In2Ga2NSb3 (Pmm2, No. 25) / hybrid DFT (HSE06) / highest Gamma-point phonon wavenumber of the calculated cell 507.1 cm^-1